B2NSb, ultrathin sheet, biaxial in-plane strain ε = +0.75% by PET-MAD-S 1.6 (machine-learned potential) -> E_strained − E_unstrained 1.145 meV per atom, avg. in-plane σ2D (tension > 0) 0.739 N/m
Cs4Ag2PAs (Amm2) by PBEsol -> orientationally averaged effective hole mass (harmonic average) 0.926 m0
C2H8BrNOGe (P-1), at 4.5 GPa by DD-r2SCANH -> computed smallest direct gap 6.707 eV
Al2MoO6 (aluminum molybdenum oxide) (P-31m) by PET-OMat-S+D3(BJ) (machine-learned potential) -> mean atomic volume 9.4 Å³/atom
PbHg2Te3 (lead mercury telluride) (P-3m1), at 1 GPa by r2SCAN -> lattice constant a 4.386 Å, c lattice constant 10.68 Å, D_calc 9.252 g cm⁻³, average distance from each atom to its closest neighbor 3.072 Å, minimum distance from Te to its nearest neighbors 3.037 Å, distance from Te to its farthest first-shell neighbor 3.180 Å
B2AsSb (Aem2) by BEEF-vdW (remark: doubtful: it includes the strain energy of another functional's geometry) -> formation energy 0.23 eV/atom
ReSSe (P63mc) by optB88-vdW (remark: doubtful: it includes the strain energy of another functional's geometry) -> formation energy -0.26 eV/atom
NbAl8 (I4/mmm) by r2SCAN -> D_calc 3.545 g cm⁻³, average distance from each atom to its closest neighbor 2.784 Å, lattice constant a 8.720 Å, c lattice constant 3.803 Å, ⟨dNN⟩ (Nb site, 12-fold coordination) 2.814 Å
Cu3CS4 (I-42m) by HSE06 -> formation energy 0.00 eV/atom
Nb-Mo-Pd compound Nb6MoPd (I4/mmm), -1.5% equibiaxial strain in (110) by r2SCAN -> lattice constant a 4.601 Å, c lattice constant 12.90 Å, D_calc 9.245 g cm⁻³, average distance from each atom to its closest neighbor 2.799 Å, minimum distance from Pd to its nearest neighbors 2.799 Å, distance from Pd to its farthest first-shell neighbor 2.799 Å
BeHg4Se5 (beryllium mercury selenide) (I-4) by SOGGA -> formation energy -0.28 eV/atom
Sr-Au-Cu compound Sr4AuCu3 (Pmm2) by MS0 (remark: doubtful: it includes the strain energy of another functional's geometry) -> formation energy -0.23 eV/atom
YHfGe (yttrium hafnium germanide) (I4/mmm) by PET-MAD-S 1.6 (machine-learned potential) (remark: without LO-TO splitting) -> ω_max(Γ) 174 cm⁻¹
Sr2Ba2Mg2P2BiSb (Cm) by vdW-DF3-opt1 -> computed smallest direct gap 0.488 eV
NaBrF6 (R-3m) by r2SCAN (remark: doubtful) -> CBM effective mass 1.78 m0
CuAgMgSiSe2Te2 (C2) by LDA -> computed smallest direct gap 0.281 eV